Computed values

ωB97X-D3(BJ) predicts that gaseous MgCpCl (name: chloro(cyclopentadienyl)magnesium) has a center-to-ligand Mg-C separation of 2.290 angstrom, a Mg–Cl distance of 2.188 angstrom and a Cl–Mg–Cp bond angle of 180 °.